Calculated properties

[r2SCAN+rVV10] CaGa2Te4 in I-4: atomic volume = 32.8 Å³/atom